First-principles data

Ni2Al3 (P-3m1), vacancy-mediated Hf diffusion, begun from Hf on an Ni site and an Ni vacancy, lowest pair configuration with Hf relocated to an Al site / r²SCAN / magnetic moment of Hf (in the lowest state): 0 μB / relaxation volume (in the lowest state): 11.8 Å³ / shortest Hf-Ni distance (in the lowest state): 2.49 Å / shortest Hf-Al distance (in the lowest state): 2.75 Å